DFT results

Crystal & Symmetry & Method & Result \\
\hline
monoclinic Zn$_2$TaMoO$_6$ & P2$_1$/m & r²SCAN+U & quadrupole coupling size (Mo) 2.41 MHz; highest NQR line (Mo) 0.657 MHz \\
cubic ScFePd$_6$ & Fm-3m & r²SCAN & plasma frequency 4.51 eV; rms Fermi velocity 5.04 ×10⁵ m/s; resistivity times mean free path 14.5 ×10⁻¹⁶ Ω m²; spin polarisation of current 35 % \\
tetragonal Sc$_2$FePt$_9$ & P4/mmm & r²SCAN & calculated band gap 0.00 eV \\
La2Pd4AgGa3 & P-4m2 & r²SCAN & mean Bader basin volume (La) 22.1 Å³; mean Bader basin volume (Pd) 21.5 Å³; mean Bader basin volume (Ag) 19.7 Å³; mean Bader basin volume (Ga) 16.3 Å³ \\
triclinic C$_{20}$H$_{18}$Fe$_3$N$_4$O$_{18}$ & P-1 & r²SCAN+rVV10 & elastic constant (C44) 31.0 GPa; elastic constant (C55) 8.1 GPa; elastic constant (C66) 8.9 GPa; elastic constant (C14) -2.8 GPa; elastic constant (C15) 0.4 GPa; elastic constant (C16) 0.8 GPa \\
monoclinic BaAu$_4$In & C2/m & r²SCAN & permittivity at 633 nm (ε1) -11; permittivity at 633 nm (ε2) 15 \\
orthorhombic CeEuF$_6$ & Amm2 & r²SCAN & site moments (Ce) 0.66 μB; site moments (Eu) 6.19 μB \\
trigonal RbNpCl$_6$ & P-31c & r²SCAN+rVV10 & formation energy -2.00 eV per atom \\
monoclinic SiP2O7 & P21/c & r²SCAN & gap slope with pressure 81.6 meV/GPa; calculated gap slope with log volume -5.60 eV; calculated least direct gap slope with log volume -5.60 eV; hydrostatic bulk modulus 68.6 GPa \\
triclinic RbPBr$_3$ & P-1 & r²SCAN+rVV10 shifted to the HSE06 gap & refractive index at 589 nm (at 36° from c) 1.83; refractive index at 589 nm (at 45° from b) 2.02; refractive index at 589 nm (another way at 45° from b) 2.12 \\
LaNiCu2 & R3m & r²SCAN & interband ε2 (0.5 eV) 84; interband ε2 (0.75 eV) 56; interband ε2 (1 eV) 30; interband ε2 (1.25 eV) 24; interband ε2 (1.5 eV) 26; interband ε2 (2 eV) 16 \\
rhombohedral La$_4$Ni$_2$InB$_6$ & R-3m & r²SCAN & electrons per atom (filled shells, La 5d) 2.2; band centre from the Fermi level (filled shells, La 5d) -2.65 eV; electrons per atom (filled shells, La 4f) 0.2; band centre from the Fermi level (filled shells, La 4f) -1.75 eV; electrons per atom (filled shells, Ni 3d) 8.7; band centre from the Fermi level (filled shells, Ni 3d) -2.71 eV \\
RaHfAs2 & R-3m & r²SCAN+rVV10 & states at the Fermi level 0.13 per eV per atom \\
FeV2Te4 & C2/m & r²SCAN & sizes of spin moments (with spin-orbit coupling, Fe) 3.30 μB; sizes of spin moments (with spin-orbit coupling, V) 2.17 μB; net spin moment (with spin-orbit coupling) 7.99 μB per formula unit \\
hexagonal HfOsSi & P-62m & r²SCAN & permittivity at 633 nm (ε1) 8.5; permittivity at 633 nm (ε2) 11 \\
orthorhombic La$_2$Ag$_2$Si$_3$ & Cmcm & r²SCAN & electrons per atom (filled shells, Si 3p) 3.0; band centre from the Fermi level (filled shells, Si 3p) -3.01 eV \\